Computed values

Barium incorporated on the hafnium sublattice neighboring carbon incorporated on the oxygen sublattice in baddeleyite-type HfO2 (charge +1, spin 1/2, on the O site with 3 Hf at a mean 2.08 Å, about C1 symmetry, nucleus: Hf with 7 O at 2.03 to 2.24 Å and 1 C at 2.46 Å, 2.46 Å from the atom with the most spin) was studied in HSE06 (remark: this charge is never the stable one; the isotropic part lacks core polarization), where its Hf-177 isotropic HFCC equals -14.3 MHz and its ¹⁷⁷Hf anisotropic hyperfine parameter b (A∥ = a + 2b) equals 2.17 MHz.